DFT results

Formula	Symmetry	Method	Remark	Computed Eg [eV]
CuNiFeF₆	P4₂nm	HSE06 hybrid DFT	-	1.3
praseodymium oxyselenide (Pr₂O₂Se)	P-3m1	HSE06 hybrid DFT	4f levels left out	3.1